{"compound": "gas-phase dissociative ionization e⁻ + In(O)Me → InO⁺ (as loosely held pieces) + CH3 + 2 e⁻", "method": "ωB97M-V//ωB97X-D3(BJ)", "remark": "not checked against measurements", "0 K thermochemical threshold energy [eV]": 11.06}
{"compound": "amorphous form of InGaZnO₄", "system": "H atom (of a hydroxyl; nearest O at 0.979 and 2.11 Å; its O has Zn at 2.00 Å (which has 4 O), Zn at 2.15 Å (4 O), In at 2.18 Å (6 O)) at interstitial H (charge +1; as a hydroxyl; nearest metals Zn at 2.5 Å, Zn at 2.5 Å, In at 2.6 Å, Zn at 2.7 Å and Ga at 3.1 Å)", "method": "r2SCAN meta-GGA", "remark": "such values missed their lab check, which had only other elements; a learned potential made the glass; includes a lasting rearrangement of the glass", "²H quadrupolar coupling constant (C_Q) [MHz]": 0.257, "electric-field-gradient (EFG) asymmetry η": 0.07}
{"compound": "amorphous InZnO_x (In/Zn = 1/3)", "system": "Zn atom (bonded to 4 O; 3.25 Å from the defect) at an O vacancy (charge 0; the missing O was bonded to 1 In and 3 Zn; nearest metals Zn at 1.6 Å, Zn at 1.8 Å, In at 1.9 Å, Zn at 3.1 Å and Zn at 3.2 Å)", "method": "HSE06 on r2SCAN geometries", "remark": "such values missed their lab check; a learned potential made the glass; it may ionize in a larger cell", "⁶⁷Zn NQCC (C_Q) [MHz]": 15.6}
{"compound": "gas-phase Fe(CO)₅ fragmentation yielding Fe(CO)₄ and CO", "method": "r2SCAN-D4//ωB97X-D3(BJ)", "remark": "not checked against measurements; the double hybrid and the other functionals disagree; a ground state's spin is unsure", "bond dissociation energy at 0 K [eV]": 1.86}
{"compound": "H2 adsorbed on Mo(110) precovered with 12.5 CO per nm²", "system": "1.12 nm² cell", "method": "rev-vdW-DF2", "Bader charge on the adsorbate (net) [e]": 0.01, "Δφ on adsorption [eV]": -0.01, "highest harmonic vibrational frequency of the adsorbate [cm-1]": 4300}
{"compound": "hydrogen interstitial defect in amorphous In-Ga-Zn oxide of metal composition In:Ga:Zn = 2:1:3", "system": "N = 162 atoms, sample 7", "method": "DD-PBE0 + transition-state theory with r2SCAN prefactors", "remark": "a learned potential made the glass; the activation energy is too high, to judge by measurements", "log10 D (cm²/s) at 100 °C, q = +1": -18.3, "log10 D (cm²/s) at 200 °C, q = +1": -14.7, "log10 D (cm²/s) at 300 °C, q = +1": -12.4, "log10 D (cm²/s) at 400 °C, q = +1": -10.7}
{"compound": "gaseous InH(OH2)", "system": "name: aquahydridoindium", "method": "r2SCAN-D4//ωB97X-D3(BJ)", "remark": "not checked against measurements", "vertical IE [eV]": 7.53, "adiabatic ionization energy (AIE) [eV]": 7.08, "adiabatic electron affinity (AEA) with the anion as a loose complex of fragments [eV]": 0.59, "E(neutral) − E(anion) at the optimised anion geometry (weakly bound fragments) [eV]": 0.84}
{"compound": "polar o-phase (Pca21) HfO₂ (111) film with 2 layers of metal ions and vacuum on both sides", "system": "c as the polar axis, 1 O²⁻ taken from the negative surface and placed on the positive one per 1×2 cell of area 90 Å², polarity that of the as-cut slab", "method": "r2SCAN+rVV10", "remark": "not checked against measurements; the film left that phase as it relaxed, and what it became depends on the search", "average bond length d_avg of O coordinated to 2 metal atoms at the surface with negative polarization charge [Å]": 1.97, "mean atoms-in-molecules (AIM) charge per O atom bonded to 2 cations at the negative (P−) polar face [e]": -1.25, "average bond length d_avg of O coordinated to 3 metal atoms at the surface with negative polarization charge [Å]": 2.12, "mean atoms-in-molecules (AIM) charge per O atom bonded to 3 cations at the negative (P−) polar face [e]": -1.33, "average bond length d_avg of O coordinated to 4 metal atoms at the surface with negative polarization charge [Å]": 2.21, "mean atoms-in-molecules (AIM) charge per O atom bonded to 4 cations at the negative (P−) polar face [e]": -1.36}
{"compound": "TS for gas-phase protolytic ligand exchange between MoCl₅ and CH₃CH(CH₃)OH forming Mo(CH₃CH(CH₃)O)Cl₄ with release of HCl", "system": "on the doublet potential energy surface", "method": "ωB97X-D3(BJ)", "imag. freq. (abs. value) [cm-1]": 953, "Hirshfeld group charge Q of the atoms originating from the first reactant [e]": -0.11, "net unpaired spin population on the atoms from the first reactant": 1.00}
{"compound": "zinc blende Al0.83Sc0.17N with Lu on 4.17% of the cation sites", "system": "stress-free, one quasi-random Al38Sc8Lu2N48 cell", "method": "r2SCAN+rVV10", "ECN of N": 3.9, "mean interatomic distance from N to its bonded neighbors [Å]": 1.928}
{"compound": "6-cation-layer rutile (P42/mnm) TiO₂(101) slab in vacuum", "system": "5 adsorbed HF per face in a 2×1 cell (50 Å²)", "method": "one-shot HSE06 on r2SCAN+rVV10 orbitals and geometries", "remark": "not checked against measurements; some molecules are loosely bound and turn easily; sensitive to the arrangement of H; the k-mesh can miss a band edge", "ionization energy averaged over both surfaces [eV]": 8.39}
{"compound": "amorphous Ga-Zn oxide (Ga:Zn = 1:5)", "system": "O atom (neighbours Ga at 1.82 Å (which has 3 O), Zn at 1.91 Å (4 O), Zn at 1.92 Å (4 O); 2.76 Å from the defect) at an O vacancy (charge +1; the missing O was bonded to 2 Ga and 1 Zn; nearest metals Ga at 1.8 Å, Ga at 2.0 Å, Zn at 2.6 Å, Zn at 3.0 Å and Zn at 3.4 Å)", "method": "HSE06 on r2SCAN geometries", "remark": "not checked against measurements; a learned potential made the glass; this form is never the stable one in HSE06", "¹⁷O isotropic hyperfine coupling constant [MHz]": -59.2, "smallest-magnitude principal value of the ¹⁷O hyperfine tensor [MHz]": -44.8, "principal value of A(¹⁷O) with the second-largest magnitude [MHz]": -45.6, "¹⁷O hyperfine tensor eigenvalue of greatest magnitude [MHz]": -87.1}
{"compound": "diamond cubic Si", "space_group": "No. 227", "system": "boron-vacancy complex, charge 0, spin 1/2, about Cs symmetry, nucleus: B with 3 Si at 2.03 to 2.04 Å, part of the defect, 4.37 Å from the atom with the most spin", "method": "r2SCAN on HSE06 geometries", "remark": "in a test radical the isotropic part was over 25% off the all-electron value", "isotropic ¹¹B hyperfine coupling constant [MHz]": 1.39, "¹¹B anisotropic hyperfine constant b (A∥ = a + 2b) [MHz]": 0.86}
{"compound": "gaseous Ni(NH2)", "system": "name: amidonickel", "method": "CCSD(T)//ωB97X-D3(BJ)", "remark": "not checked against measurements; a ground state's spin is unsure; an electronic state is unsure; spin-contaminated", "anion vertical detachment energy [eV]": 0.97}
{"compound": "two-atom system of uncharged Al and In in free space", "system": "lowest electronic state found, positive when In carries the partial positive charge", "method": "scalar-relativistic r2SCAN", "dipole moment μ at an interatomic distance of 1.8 Å [D]": 0.10, "dipole moment μ at an interatomic distance of 2 Å [D]": 0.15, "dipole moment μ at an interatomic distance of 2.2 Å [D]": 0.20, "dipole moment μ at an interatomic distance of 2.4 Å [D]": 0.26}
{"compound": "polar tetragonal (P4mm) PbZr₀.₅Ti₀.₅O₃(001) slab between the (001) faces of two short-circuited aluminum electrodes", "system": "17 cation planes thick, ending in PbO, ordered alloy, fcc Al strained to fit the film, abrupt single-domain model, planes counted from the interface that the polarization points away from", "method": "r2SCAN+rVV10", "remark": "not checked against measurements; an electrode reconstructed", "DOS at the Fermi level in cation layer 13 [per eV per cation]": 0.00038, "DOS at the Fermi level in cation layer 14 [per eV per cation]": 0.0014, "DOS at the Fermi level in cation layer 15 [per eV per cation]": 0.0076, "DOS at the Fermi level in cation layer 16 [per eV per cation]": 0.021, "DOS at the Fermi level in cation layer 17 [per eV per cation]": 0.18}
{"compound": "amorphous indium gallium zinc oxide with an atomic ratio of In:Ga:Zn = 2:1:1", "system": "Ga atom (bonded to 4 O; 2.95 Å from the defect) at interstitial H (charge -1; as a hydroxyl; nearest metals In at 2.7 Å, In at 2.8 Å, In at 2.9 Å, Ga at 2.9 Å and Ga at 2.9 Å)", "method": "LAK on r2SCAN geometries", "remark": "such values missed their lab check; a learned potential made the glass; metals trap two of the electrons, and in HSE06 such forms are almost never as stable as charge +1; includes a lasting rearrangement of the glass", "⁷¹Ga C_Q [MHz]": 13.0}
{"compound": "Ga-substituted wurtzite Al₀.₇₅Sc₀.₂₅N (8.33% cation-site substitution)", "system": "(0001) film, -2% biaxial strain, one Al₃₂Sc₁₂Ga₄N₄₈ SQS", "method": "r2SCAN meta-GGA", "remark": "not checked against measurements", "static relative permittivity εr normal to c at constant strain": 9.00, "ε33^S (static)": 11.04}
{"compound": "reaction 5/6 NbSi2(s) + Nb(CH3)3Cl2(g) → 11/6 NbC(s) + 7/6 SiC(s) + 1/2 SiCl4(g) + 9/2 H2(g)", "method": "optB88-vdW//rev-vdW-DF2", "remark": "this method missed its lab check, putting depositions too far uphill", "reaction energy (electronic) [eV]": -1.41, "ΔrG at 200 °C, pi = 1 bar for every gas [eV]": -4.04, "ΔrG at 300 °C, pi = 1 bar for every gas [eV]": -4.41, "ΔrG at 400 °C, pi = 1 bar for every gas [eV]": -4.79}
{"compound": "wurtzite ZnO", "space_group": "P63mc", "system": "Mg on Zn's site next to a vacancy of Zn, charge +1, spin 3/2, about Cs symmetry, nucleus: Zn with 4 O at 1.94 to 2.00 Å, 2.0 Å from the atom with the most spin, mean of 2 alike, the higher in isotropic coupling's size of 2 such", "method": "DD-PBE0 on HSE06 geometries", "⁶⁷Zn quadrupolar coupling constant CQ [MHz]": 16.6, "Voronoi spin population of the atom [electrons]": 0.006}
{"compound": "4H-SiC", "space_group": "No. 186", "system": "boron at an interstitial site, spin state with total moment 0 μB for defect charge +3 and 1 μB for defect charge +2, metastable form of the defect at charge +3", "method": "HSE06 hybrid DFT", "remark": "such energies were too low in their lab check", "vertical emission energy for recombination of a conduction band electron with the defect in charge state +3 [eV]": 1.88, "vertical defect-to-conduction-band transition energy, initial charge +2 [eV]": 2.88, "vertical emission energy for radiative hole capture at charge state +2 [eV]": 0.26, "vertical hole photoionization energy of the defect in charge state +3 [eV]": 1.26}
{"compound": "polar orthorhombic (space group No. 29) ZrO₂ co-substituted with Gd (6.25% of cation sites) and Sc (6.25% of cation sites) plus compensating O-site vacancies (3.12% of O sites)", "system": "zero pressure, one Zr₂₈Gd₂Sc₂O₆₂ SQS", "method": "r2SCAN+rVV10", "remark": "a more distorted form of the stress-free polar phase is lower", "volume per cation [Å3]": 34.29, "d_polar, anion average, referenced to fluorite sites [Å]": 0.242}
{"compound": "gas-phase reaction SnCl3(OMe) → SnCl2(OMe) + Cl", "method": "PBE0-D3(BJ)", "BDE_298 [kJ/mol]": 343.6, "reaction entropy ΔSr (298 K, 1 bar) [J/(mol K)]": 143}
{"compound": "ethanethiol adsorbed on clean Rh(111)", "system": "associative (non-dissociative) adsorption at 1.01 nm⁻²", "method": "vdW-DF2", "remark": "at best metastable, as a reacted form is lower in r2SCAN+rVV10", "shortest bond from adsorbate S to surface Rh [Å]": 2.37}
{"compound": "amorphous indium gallium zinc oxide with an atomic ratio of In:Ga:Zn = 2:3:1", "system": "In atom (neighbours O at 2.09, 2.13, 2.14, 2.15 and 2.30 Å; nearest metal Ga at 3.18 Å; 4.09 Å from the defect) at an O vacancy (charge +1; the missing O was bonded to 1 In and 2 Ga; nearest metals Ga at 1.7 Å, In at 2.1 Å, Ga at 2.6 Å, Ga at 2.6 Å and Ga at 3.4 Å)", "method": "HSE06 on r2SCAN geometries", "remark": "a learned potential made the glass; this form is never the stable one in HSE06", "s-projected atomic spin population (PAW sphere) [electrons]": 0.001, "atomic p spin population (PAW sphere) [electrons]": 0.000, "atomic d spin population ρd within the PAW radius [electrons]": 0.000}
{"compound": "tetragonal polymorph of Hf₀.₅Zr₀.₅O₂ (P42/nmc) with titanium replacing 6.25% of the host cations", "system": "+3% biaxial strain relative to the polar phase's (111) plane, lowest-energy orientation for this phase, one Hf₁₅Zr₁₅Ti₂O₆₄ SQS cell", "method": "DFT-LDA", "remark": "the same calculation in r2SCAN+rVV10 missed its lab check; the tetragonal cell is distorted, and is tetragonal only on average", "energy above the polar Pca2_1 film [meV per formula unit]": -7.9}
{"compound": "the aqueous cleavage of the Si-Si bond of Si(SiH3)(NH2)(OH)-SiH3 (a cluster model of silicon with nitrogen) by water", "system": "3 further explicit waters, in pure water, associative path", "method": "ωB97M-V/SMD//B3LYP-D4", "remark": "this method missed its lab check", "electronic complexation energy (reactant complex minus separated reactants) [kJ/mol]": -33.5, "electronic energy of TS1 (Si–O bond formation and 2 H transfers) relative to the separated reactants [kJ/mol]": 19.1, "Eel(adduct intermediate) − Eel(separated reactants) [kJ/mol]": -56.2, "electronic energy of the second transition state relative to the separated reactants (Si-Si breaks and H transfer) [kJ/mol]": -7.3, "electronic energy of the product complex relative to the isolated reactants [kJ/mol]": -161.5}
{"compound": "scandium-doped GaN, hexagonal BN-like polymorph with planarity enforced, 41.7% cation-site doping", "system": "epitaxially strained to the (0001) plane of the wurtzite phase at +1% biaxial strain, single Ga₂₈Sc₂₀N₄₈ SQS", "method": "HSE06 on r2SCAN+rVV10 geometries", "remark": "not checked against measurements", "energy relative to the wurtzite film [meV per formula unit]": 214.9}
{"compound": "amorphous form of Ga₂O₃", "system": "O atom (of a hydroxyl; neighbours Ga at 1.85 Å (which has 4 O), Ga at 1.94 Å (5 O); H at 1.008 Å; 1.01 Å from the defect) at interstitial H (charge +1; as a hydroxyl; nearest metals Ga at 2.2 Å, Ga at 2.3 Å, Ga at 2.6 Å, Ga at 2.9 Å and Ga at 2.9 Å)", "method": "r2SCAN ΔSCF", "remark": "a learned potential made the glass; includes a lasting rearrangement of the glass; without the cell's charged background, about 0.2 eV higher per unit of positive charge", "O 1s core-level shift (CLS) from the mean O binding energy in the pristine film [eV]": 0.75}
{"compound": "dehydrated amorphous SiO₂ with strained, exposed Si sites and 1.4 free OH/nm²", "system": "surface O atom (bonded to H and Si, and to Hf of the adsorbate; 0.3 Å below the adsorbate-free surface's top heavy atom) beside intact adsorbed HfBr4, 0.69 nm⁻² coverage", "method": "r2SCAN ΔSCF on r2SCAN+rVV10 geometries", "remark": "its lab check passed, but had no case like this; one small patch, and a learned potential made the glass; the surface is metastable, as it has a lower form; at best metastable, as a reacted form is lower", "O 1s BE (vs. E_vac of the adsorbate-free surface, one-point calibration to experiment) [eV]": 539.56, "O 1s relative binding energy (substrate line set to zero) [eV]": 1.39, "initial-state contribution to the substrate-referenced oxygen 1s binding-energy shift [eV]": 1.37, "final-state relaxation term in BE(O 1s) − BE(substrate O 1s) [eV]": 0.02}
{"compound": "amorphous indium gallium zinc oxide with an atomic ratio of In:Ga:Zn = 1:3:2", "system": "H atom (of a hydroxyl; nearest O at 0.981 and 1.85 Å; its O has Zn at 1.99 Å (which has 4 O), Ga at 2.10 Å (5 O)) at interstitial H (charge -1; as a hydroxyl; nearest metals Zn at 2.3 Å, Ga at 2.4 Å, Ga at 2.4 Å, In at 2.8 Å and In at 3.2 Å)", "method": "HSE06 on r2SCAN geometries", "remark": "such values missed their lab check, which had only other elements; a learned potential made the glass; metals trap two of the electrons, and in HSE06 such forms are almost never as stable as charge +1; includes a lasting rearrangement of the glass", "²H quadrupolar coupling constant (C_Q) [MHz]": 0.243, "electric-field-gradient (EFG) asymmetry η": 0.08}
{"compound": "amorphous InGaO_x (In/Ga = 1/1)", "system": "O atom (neighbours Ga at 1.86 Å (which has 3 O), Ga at 1.94 Å (5 O), In at 2.07 Å (7 O); 3.32 Å from the defect) at an O vacancy (charge 0; the missing O was bonded to 1 In and 2 Ga; nearest metals Ga at 1.6 Å, In at 1.6 Å, Ga at 2.7 Å, Ga at 3.0 Å and In at 3.2 Å)", "method": "r2SCAN meta-GGA", "remark": "such values missed their lab check; a learned potential made the glass", "oxygen-17 quadrupolar coupling C_Q [MHz]": 5.44, "electric-field-gradient (EFG) asymmetry η": 0.52}